Calculated properties

α-cristobalite SiO2(101) slab with 4.9 single Si–OH groups per square nanometer of surface, reaction B-O-H* + GaMe3 → B-O-GaMe2* + CH4 (next cycle's ligand exchange; following O-H* + BCl3 → O-BCl2* + HCl and then O-BCl2* + H2O → O-BCl(OH)* + HCl and then O-BCl(OH)* + H2O → O-B(OH)2* + HCl; the grafted B is bonded to one O of the surface), in-plane supercell area of 1.63 nm² / transition-state theory on HSE06-D3(BJ)//r2SCAN+rVV10 with a ωB97M-V cluster correction (remark: r2SCAN+rVV10 missed its lab check on barriers) / log10 of the rate constant (s⁻¹) for reaction from the adsorbed state at 300 °C: 3.6 / log10 of the rate constant (s⁻¹) for reaction from the adsorbed state at 400 °C: 5.0